Calculated properties

When Sc2TaFe in P4mm is calculated with r²SCAN, the maximum ρλ over the transport axes is 24.9 ×10⁻¹⁶ Ω m² and the spin polarization of the current is 0.0 %.

When Mg4In4Ga in I4/mmm is calculated with r²SCAN, the maximum ρλ over the transport axes is 11.3 ×10⁻¹⁶ Ω m².

We ran r²SCAN on Zr3Fe8Cu in R3m and found that its maximum ρλ over the transport axes is 22.6 ×10⁻¹⁶ Ω m² and its spin polarization of the current is 33 %.

We ran r²SCAN on Fe8Co in I4/mmm and found that its maximum ρλ over the transport axes is 10.6 ×10⁻¹⁶ Ω m² and its spin polarization of the current is 50 %.

We ran r²SCAN on Y2Ag3Zn in Pmm2 and found that its maximum ρλ over the transport axes is 16.0 ×10⁻¹⁶ Ω m².

When BaPt6Ga12 in R-3m is calculated with r²SCAN, the maximum ρλ over the transport axes is 57.1 ×10⁻¹⁶ Ω m².

We ran r²SCAN on Hf2ZrRh3 in P-3m1 and found that its maximum ρλ over the transport axes is 12.2 ×10⁻¹⁶ Ω m².

We ran r²SCAN on Nb3AuC2 in P6_3/mmc and found that its maximum ρλ over the transport axes is 17.5 ×10⁻¹⁶ Ω m².

When Hf2Rh5Pt in Pbam is calculated with r²SCAN, the maximum ρλ over the transport axes is 10.9 ×10⁻¹⁶ Ω m².

When Zr4Ti2Ga3N3 in C2/c is calculated with r²SCAN, the maximum ρλ over the transport axes is 26.3 ×10⁻¹⁶ Ω m².

When Ti5ZnBi3 in P6_3/mcm is calculated with r²SCAN, the maximum ρλ over the transport axes is 30.3 ×10⁻¹⁶ Ω m².

When Ba2CuGa5 in Cmcm is calculated with r²SCAN, the maximum ρλ over the transport axes is 65.5 ×10⁻¹⁶ Ω m².